Q: What does DFT-PBEsol give for Cu2InGaO4 (Pmma)?
A: The formation energy is -1.24 eV/atom.

Q: What does SevenNet-0 (machine-learned potential) give for terbium oxysulfide (P-3m1, No. 164)?
A: The lowest optical phonon at the zone centre (negative if imaginary) is 96.50 cm⁻¹.

Task: estimate the DFT-r2SCAN result for Ir2AgZn4 (Cmmm).
Answer: electron-phonon coupling constant λ 0.178 and electrons' mean free path at 300 K 23.89 nm

Q: What does rSCAN give for CsRbCaI4 (cesium rubidium calcium iodide) (I4mm, No. 107)?
A: The hole mass (harmonic mean over directions) is 1.686 m_e.

Q: What does MACE-MPA-0 (machine-learned potential) give for CuAlSnS4 (I-4) (on the lattice of CuAlSnSe4)?
A: The lowest optical phonon at the zone centre (negative if imaginary) is 70.57 cm⁻¹.

Task: estimate the DFT-PBEsol result for NbIn6SbTe4 (C2/m, No. 12).
Answer: elastic Debye temperature 158.1 K

Task: estimate the MACE-MPA-0 (machine-learned potential) result for MgY4Se7 (Cm) (+1% uniaxial strain along [010]).
Answer: volume 25.6 Å³/atom

Q: What does DFT-r2SCAN give for HfMgB4 (hafnium magnesium boride) (P6/mmm, No. 191) (superlattice, 1/1 stacking)?
A: The resistivity at 300 K is 7.2 μΩ cm.

Q: What does MACE-MPA-0 (machine-learned potential) give for L21 GaMnCo2 (uniaxial strain ∥ [110]: +0.8%)?
A: The lowest optical phonon at the zone centre (negative if imaginary) is 202.5 cm⁻¹.

Task: estimate the DFT-HSE06 result for CsAuZnSe2 (cesium gold zinc selenide) (Cmme, No. 67) ([001], [100] shear strain component = +3.38%).
Answer: calculated smallest direct gap 2.808 eV

Task: estimate the DFT (LDA) result for TaNbAu2 intermetallic (P4/mmm, No. 123).
Answer: calculated band gap 0.00 eV

Task: estimate the PET-OMAD-S (machine-learned potential) result for HfIrPdIn intermetallic (F-43m, No. 216).
Answer: formation energy -0.66 eV/atom

Task: estimate the DFT-r2SCAN result for Co3Si (P63/mmc) (-2.4% uniaxial strain along [0001]).
Answer: mean transverse strain 0.608 %

Task: estimate the HISS result for Ga2In2AsSb2P (Pm, No. 6).
Answer: electron effective mass 0.07 m_e

Q: What does PET-OMAD-S (machine-learned potential) give for BaLaAg2Zn2 intermetallic (P-3m1, No. 164)?
A: The elastic constant C44 is 10.59 GPa, the Poisson's ratio (Hill average) is 0.354, the longitudinal speed of sound in a polycrystal is 3.018 km/s, the transverse speed of sound in a polycrystal is 1.433 km/s and the elastic Debye temperature is 163.7 K.

Task: estimate the r²SCAN+D3(BJ) result for AlAsSiS (P3m1, No. 156).
Answer: volume 22.5 Å³/atom

Experiment gives HgS (phase not stated) a band gap of 2.0 eV (pigment vermilion).
Q: What does r²SCANh give for wurtzite HgS (P63mc)?
A: The calculated band gap is 0.38 eV.

Task: estimate the r²SCAN+D3(BJ) result for MoRu7 intermetallic (Fmm2, No. 42).
Answer: density of states within about 0.2 eV of the Fermi level 0.731 states/eV per atom

Task: estimate the DFT-PBEsol result for Mg2IrPtCu4 intermetallic (I4/mmm, No. 139).
Answer: density of states within about 0.2 eV of the Fermi level 0.333 states/eV per atom, shear modulus (Hill average) 69.11 GPa, Young's modulus (Hill average) 180.7 GPa, elastic constant C11 252.0 GPa, elastic constant C12 80.84 GPa and elastic constant C13 132.5 GPa

Q: What does DFT-PBEsol give for V3HfC2N2 (Pmmm, No. 47)?
A: The elastic Debye temperature is 723.1 K.

Q: What does PET-OMAD-S+D3(BJ) (machine-learned potential) give for Rb2TeS2 (Cmc2_1, No. 36) ((001) biaxial strain, ε = +3%)?
A: The energy relative to the unstrained cell is 7.762 meV/atom and the mean in-plane stress, positive in tension is 1.364 GPa.

Task: estimate the PET-OMat-S (machine-learned potential) result for LaNiZnAl (R3m).
Answer: lowest optical phonon at the zone centre (negative if imaginary) 107.2 cm⁻¹

Q: What does HSEsol give for SnCoCl2F4 (P-1, No. 2)?
A: The magnetic moment is 0.38 μB/atom.

Q: What does DFT-PBEsol give for LiTiRhPb intermetallic (F-43m, No. 216) (under 2.5 GPa) (remark: without LO-TO splitting)?
A: The highest zone-center phonon is 397 cm-1.

Q: What does OFR2 give for TaS2 (R-3m) (-0.8% biaxial strain in the (0001) plane)?
A: The density of states within about 0.2 eV of the Fermi level is 0.501 states/eV per atom and the mean Fermi velocity is 5.212 10⁵ m/s.

Task: estimate the DFT-PBEsol result for Si2GeSn (R-3m) (remark: without LO-TO splitting).
Answer: highest zone-center phonon 460 cm-1

Task: estimate the DD-r²SCANH result for GaAl4P5 (gallium aluminum phosphide) (Imm2, No. 44).
Answer: calculated smallest direct gap 2.602 eV

Q: What does MACE-MPA-0 (machine-learned potential) give for MgFePt2 intermetallic (P4/mmm, No. 123)?
A: The volume is 15.0 Å³/atom.

Q: What does DFT-r2SCAN give for TaRhNi4 intermetallic (F-43m, No. 216) ((001) biaxial strain, ε = -0.75%)?
A: The density of states within about 0.2 eV of the Fermi level is 1.018 states/eV per atom, the energy relative to the unstrained cell is 1.877 meV/atom and the mean in-plane stress, positive in tension is -3.464 GPa.

Task: estimate the DFT-r2SCAN result for B2PAs (P-4m2, No. 115) ((100) biaxial strain, ε = +0.75%).
Answer: volume 12.8 Å³/atom

Q: What does PBEsol+U give for MgZn2Sc2O6 (R3m)?
A: The hole mass (harmonic mean over directions) is 1.088 m_e.

Task: estimate the PET-OMAD-S (machine-learned potential) result for AlInN2 (P-4m2).
Answer: energy of mixing from AlN and InN in the F-43m structure 45.28 meV/atom